Simulation summary

monoclinic Al2Ga2SiO8 [C2/m], +1.6% uniaxial deformation along [100] | PET-OMat-S (machine-learned potential) | atomic volume: 10.3 Å^3/atom
monoclinic In2GaAlO6 [Cm], +2% (001) biaxial strain | PBE | longest O bond length in the first coordination shell: 2.248 Å | strain perpendicular to the (001) plane: -1.251 %
Ga2Al2SbAs3 [Cm] | PET-OMat-S (machine-learned potential) | ΔHf: -0.33 eV atom⁻¹
hexagonal K5AgTe3 [P-62m] | PBE | calculated minimum direct band gap: 1.236 eV
tetragonal ZnPbO2 [P4mm], +2% uniaxial deformation along [100] | rVV10 | atomic volume: 16.4 Å^3/atom
orthorhombic TiZrTaV [Pmm2] | PBEsol | ΔHf: 0.14 eV atom⁻¹
tetragonal Mg2MnZnO4 [P4mm] | PBEsol (remark: not the ground state; without LO-TO splitting) | top zone-centre optical mode: 547 cm^-1
tetragonal NaLaZr2O6 [P4/mmm] | PBEsol | calculated minimum direct band gap: 3.279 eV